Calculated properties

DFT (PBEsol) gives CdGa$_{2}$O$_{4}$ (cadmium gallate) in Cc, #9 a mean bond length between the Cd site and its 5 nearest neighbours of 2.386 Å.